Calculated properties

## ordered Sc₀.₅Al₀.₅N (Pmc2₁), aluminum on the scandium site (Al_Sc), in the growth that favours it most
r2SCAN with HSE06 band edges results
remark: Its formation energy is below zero at every Fermi level, so either the crystal takes up this defect in bulk, or a competing phase that would limit it isn't listed
E_f(q = +1, E_F = E_VBM): -0.49 eV
E_f(q = 0, E_F = E_VBM): -0.35 eV

## Ba₂BN₂F (Pnma), silicon atom occupying a boron lattice site (Si_B), in the growth that favours it most
r2SCAN with HSE06 band edges results
E_f(q = +1, E_F = E_VBM): 1.25 eV

## Cd₂B₂O₅ (P-1), boron interstitial (Bᵢ), in the growth that favours it most
r2SCAN with HSE06 band edges results
remark: further charges may be stable
E_f(q = +3, E_F = E_VBM): -4.64 eV
E_f(q = +1, E_F = E_VBM): 1.63 eV

## witherite (BaCO₃) (Pnma), lanthanum atom occupying a barium lattice site (La_Ba), in the growth that favours it most
r2SCAN with HSE06 band edges results
remark: further charges may be stable
E_f(q = +1, E_F = E_VBM): -2.93 eV

## corundum (Al₂O₃), titanium atom occupying an aluminum lattice site (Ti_Al), in the growth that favours it most
r2SCAN with HSE06 band edges results
E_f(q = 0, E_F = E_VBM): 1.01 eV

## scheelite-type WBaO₄, tantalum atom occupying a tungsten lattice site (Ta_W), in the growth that favours it most
r2SCAN with HSE06 band edges results
remark: further charges may be stable
E_f(q = 0, E_F = E_VBM): 2.07 eV
E_f(q = -1, E_F = E_VBM): 3.92 eV

## La₄N₂Se₃ (C2/c), selenium interstitial (Seᵢ), in the growth that favours it most
r2SCAN+rVV10 with HSE06 band edges results
E_f(q = +2, E_F = E_VBM): 1.60 eV

## PdCuSbS₃ (P2₁2₁2₁), gadolinium atom occupying a palladium lattice site (Gd_Pd), in the growth that favours it most
r2SCAN with HSE06 band edges results
remark: further charges may be stable
E_f(q = +1, E_F = E_VBM): 1.37 eV

## AlAgGe₂O₆ (C2/c), gallium atom occupying a germanium lattice site (Ga_Ge), in equilibrium with the phases into which the crystal would decompose
r2SCAN with HSE06 band edges results
remark: further charges may be stable
E_f(q = 0, E_F = E_VBM): 0.83 eV

## GaInZnO₄ (R3m), selenium atom occupying an oxygen lattice site (Se_O), site 3a at 0 0 0.36, in the growth that favours it most
r2SCAN with HSE06 band edges results
remark: further charges may be stable
E_f(q = +4, E_F = E_VBM): -2.07 eV
E_f(q = +3, E_F = E_VBM): -0.90 eV
E_f(q = +2, E_F = E_VBM): -0.21 eV
E_f(q = +1, E_F = E_VBM): 0.77 eV

## scheelite SrWO4 (I41/a), interstitial W, in the growth that favours it most
r2SCAN with HSE06 band edges results
remark: further charges may be stable
E_f(q = +1, E_F = E_VBM): 0.96 eV

## ZnBa₂O₃ (C2/c), barium on the zinc site (Ba_Zn), in the growth that favours it most
r2SCAN with HSE06 band edges results
remark: further charges may be stable
E_f(q = 0, E_F = E_VBM): 2.35 eV

## WBi₆O₁₂ (R-3), bismuth interstitial (Biᵢ), in the growth that favours it most
r2SCAN+rVV10 with HSE06 band edges results
E_f(q = +2, E_F = E_VBM): 0.44 eV

## C₆H₄CsNO₃ (P2₁/c), fluorine atom occupying an oxygen lattice site (F_O), site 4e at 0.14 0.49 0.16, in equilibrium with the phases into which the crystal would decompose
r2SCAN+rVV10 with HSE06 band edges results
remark: further charges may be stable
E_f(q = +1, E_F = E_VBM): -0.12 eV

## ordered Cd₀.₅Zn₀.₅Se (Pmn2₁), manganese atom occupying a zinc lattice site (Mn_Zn), in the growth that favours it most
r2SCAN+rVV10 with HSE06 band edges results
remark: further charges may be stable
E_f(q = +2, E_F = E_VBM): 0.74 eV
E_f(q = +1, E_F = E_VBM): 0.28 eV
E_f(q = 0, E_F = E_VBM): 0.04 eV

## MgCa₄Si₂N₆ (Fddd), vanadium atom occupying a magnesium lattice site, in the growth that favours it most
r2SCAN with HSE06 band edges results
E_f(q = +3, E_F = E_VBM): -1.70 eV
E_f(q = +1, E_F = E_VBM): -0.54 eV

## cubic Sc₂O₃ (Ia-3), arsenic atom occupying an oxygen lattice site (As_O), in the growth that favours it most
r2SCAN with HSE06 band edges results
remark: further charges may be stable
E_f(q = +2, E_F = E_VBM): -0.76 eV
E_f(q = +1, E_F = E_VBM): 1.10 eV

## c-In₂O₃, barium atom occupying an indium lattice site (Ba_In), site 8a at 0 0 0, in the growth that favours it most
r2SCAN with HSE06 band edges results
E_f(q = +2, E_F = E_VBM): 2.25 eV
E_f(q = 0, E_F = E_VBM): 3.35 eV
E_f(q = -1, E_F = E_VBM): 4.37 eV

## double perovskite TaInSr₂O₆, tantalum vacancy defect (Vac_Ta), in the growth that favours it most
r2SCAN with HSE06 band edges results
E_f(q = +3, E_F = E_VBM): 2.61 eV
E_f(q = +2, E_F = E_VBM): 3.70 eV
E_f(q = 0, E_F = E_VBM): 7.25 eV
E_f(q = -1, E_F = E_VBM): 9.00 eV
E_f(q = -2, E_F = E_VBM): 11.46 eV

## Nb₂Ca₄O₉ (P2₁/c), calcium interstitial (Caᵢ), in the growth that favours it most
r2SCAN with HSE06 band edges results
remark: further charges may be stable
E_f(q = +1, E_F = E_VBM): 0.39 eV